Computed values

WVSe3Te (P3m1, #156)
functional: LDA
volume: 20.3 Å³/atom

AsSb3STe5 (R3m, #160)
functional: LDA
volume: 28.3 Å³/atom

Sn4Pt2Pd (Cm, #8)
functional: SG4
volume: 20.3 Å³/atom

SnHfS2 (R-3m, #166)
functional: HISS
volume: 23.7 Å³/atom

Zr3SSeTe4 (P3m1, #156)
functional: BEEF-vdW
volume: 30.5 Å³/atom

MnLaAsO6 (P312, #149)
functional: HSE
volume: 12.1 Å³/atom

W2HfSi2C5 (P3m1)
functional: HSE
volume: 12.4 Å³/atom

ordered AlP0.5As0.25Sb0.25 (R3m, #160)
functional: PET-OMat-S (machine-learned potential)
volume: 23.6 Å³/atom